Computed values

Within PBEsol, tetragonal SnSrTi<sub>2</sub>O<sub>6</sub> [No. 99] (remark: without LO-TO splitting) is found to have a maximum zone-center phonon frequency (no LO-TO splitting) of 798 cm⁻¹.
cubic ErZnPb [No. 216] was studied in SevenNet-l3i5 (machine-learned potential) (remark: not the ground state), where its E<sub>f</sub> equals -0.3 eV atom⁻¹.